Simulation summary

At the r²SCAN level, In2C3N6 [C2/m, monoclinic] (+3% [100] uniaxial strain, lateral dimensions fixed) shows a frequency of the lowest Γ-point optical mode (negative values denote imaginary frequencies) of -45.05 cm^-1.

According to PBEsol, ordered Cd0.2Hg0.8S0.8Se0.2 [R3m, rhombohedral] has a frequency of the lowest Γ-point optical mode (negative values denote imaginary frequencies) of 19.10 cm^-1.

At the PET-MAD-S 1.6 (machine-learned potential) level, MgSn5 [P-62m] (+1.5% uniaxial strain along [0001]) shows a frequency of the lowest Γ-point optical mode (negative values denote imaginary frequencies) of -33.52 cm^-1.

At the r2SCAN+rVV10 level, ordered Sn0.25Ge0.75O [P1, triclinic] (under biaxial strain of +1.5% in the (001) plane) shows a frequency of the lowest Γ-point optical mode (negative values denote imaginary frequencies) of 93.58 cm^-1.